| Crystal | Symmetry | Case | Method | Remark | Result |
|---|---|---|---|---|---|
| cuprite (cuprous oxide) | - | Mn substitutional on Cu (MnCu), 1 in every 32 substituted | PBEsol | - | substitution energy 0.11 eV |
| Sn2S3Se | - | neutral Se vacancy in a sheet, 36-atom cell | revPBE | - | electron affinity 5.00 eV |
| SnGeO4 | P2_1/c | neutral Ge on the Sn site (GeSn), supercell size: 24 atoms, reference: pure elements | LDA | doubtful: it includes the strain energy of another functional's geometry | formation energy 1.22 eV |
| Ga2PSb | P3m1 | - | r2SCAN | - | volume 24.4 Å³/atom |
| Mg3CdMnZnO6 | Cm | - | PET-OMat-S (machine-learned potential) | - | bulk modulus 109 GPa |
| GaBAl6N8 | Pm | - | PET-OMAD-S (machine-learned potential) | - | volume 10.0 Å³/atom |
| LuScSi2O7 | C2 | neutral O monovacancy (VO) (site 2 of 4), supercell of 33 atoms | PBEsol | - | largest shift of a host atom 0.469 Å |
| TaCd3 | P4/mmm | W substituting for Ta, under +0.5% of biaxial strain in the (001) plane, 1 in 8 | PBEsol | - | substitution energy 1.09 eV |
| LiSbTe2(100) slab | P-42_1m | 3.7 Å thick film | r2SCAN | - | work function 5.04 eV |
| GaAlSb2 | R3m | (11-20) surface, 8.7 Å film | HSEsol | - | electron affinity 3.95 eV |
| beta-germanium nitride(0001) slab | P6_3/m | 4.7 Å thick film | WC | - | electron affinity 5.76 eV |
| L12 Au3Ni(111) slab | - | 4.6 Å thick film | PBEsol | - | work function 5.48 eV |
| TaNbC2 | R-3m | neutral Ta-on-Nb antisite, 28-atom cell, from the pure elements | r2SCAN+SOC | doubtful: it includes the strain energy of another functional's geometry | formation energy -0.08 eV |
| In2GaAsSb2(11-20) slab | P3m1 | 8.8 Å thick film | PBE | doubtful: it includes the strain energy of another functional's geometry | surface energy 0.35 J/m2 |
| LaSi2NbO8 | I-4m2 | In substitutional on Si (InSi) (site 2 of 2), 1 in every 8 substituted | PBEsol | doubtful | largest spin moment on one atom 0.019 μB |
| K2PtC2 | - | (11-20)-oriented slab, roughly 10 angstroms thick, using the ordered phase's crystallographic axes, outermost potassium atoms replaced by cesium | LDA | - | ionization potential 2.25 eV |